{"compound": "(110) tetragonal Ta5W4Pd surface", "space_group": "P4/mmm", "system": "9.1 Å film", "method": "r2SCAN+SOC", "work function [eV]": 4.76}
{"compound": "triclinic Ba3SrIn2Ga2O10", "space_group": "P1", "method": "DFT (r2SCAN)", "remark": "doubtful", "hole mass (harmonic mean over directions) [m_e]": 0.715}
{"compound": "triclinic LaNiCu11", "space_group": "P-1", "method": "HSE12s", "density of states within about 0.4 eV of the Fermi level [states/eV per atom]": 0.261}
{"compound": "RaMnTeO6", "space_group": "P312", "system": "neutral Ar interstitial, 27-atom cell, from the pure elements", "method": "DFT (PBEsol)", "formation energy [eV]": 2.10}
{"compound": "Al27Cu2Ni16", "space_group": "C2/m", "system": "close pair", "method": "DFT (r2SCAN)", "shortest distance between the two Cu atoms [Å]": 2.707}
{"compound": "triclinic Ta5CrC6", "space_group": "P-1", "system": "neutral vacancy on the C sublattice (VC) (next to 1 Cr and 5 Ta), 36-atom cell", "method": "DFT (r2SCAN)", "mean outward shift of the defect site's first shell of neighbours [Å]": 0.093, "largest shift of a host atom [Å]": 0.127}
{"compound": "(110) tetragonal BaGeP2 surface", "space_group": "I-42d", "system": "5.1 Å film", "method": "PET-OMAD-S (machine-learned potential)", "surface energy [J/m²]": 0.50}
{"compound": "rhombohedral ScCl", "space_group": "R-3m", "system": "sheet, 3 layers", "method": "TM", "density of states within about 0.2 eV of the Fermi level [states/eV per atom]": 1.733}
{"compound": "tetragonal Zr6PtPd", "space_group": "I4/mmm", "method": "hybrid DFT (HSE06)", "remark": "doubtful: it includes the strain energy of another functional's geometry", "formation energy [eV per atom]": -0.49}
{"compound": "cubic Lu4C3", "space_group": "I-43d", "method": "DFT (r2SCAN)", "bulk modulus [GPa]": 100}
{"compound": "Pd7SnGe2", "space_group": "I4/mmm", "system": "(100) surface, 4.0 Å film", "method": "DFT (PBEsol)", "work function [eV]": 4.84}
{"compound": "orthorhombic Mg5RhIn2", "space_group": "Amm2", "method": "SevenNet-0 (machine-learned potential)", "volume [Å³ per atom]": 20.2}